PBEsol on r²SCAN geometries predicts that interstitial O (1.4 Å outside the electrode's outer plane; nearest its centre are O at 0.0 Å, W at 2.1 Å and W at 2.1 Å) in a stack of W(110)/a-Al2O3/W(110) stack with 6.2 extra O atoms per nm² (remark: atoms' shifts narrowly missed their lab check; one small model of the interface; the stack has a lower, rebuilt form) has a mean defect-induced chemical shift of the tungsten 4f binding energy (initial state, 2 atoms at 2.1 Å from the defect centre) of 0.25 eV, an initial-state W 4f binding energy shift due to the defect, for a single atom 2.2 Å from the defect centre of 0.34 eV, an initial-state Al 2p binding energy shift due to the defect, for a single atom 2.2 Å from the defect centre of -0.10 eV, a defect-induced ΔEB(O 1s) (initial state, one atom 2.7 Å from the defect center, lower of 2 distinct values there) of -0.32 eV, an average initial-state O 1s BE shift due to the defect for the 2 atoms in the higher-valued of 2 groups 2.7 Å from its center of 0.04 eV and a defect-induced ΔEB(O 1s) (initial state, one atom 2.8 Å from the defect center, lower of 2 distinct values there) of -0.11 eV.